Ti2PdAg (space group Fm-3m) by DFT-PBEsol => formation energy -0.15 eV/atom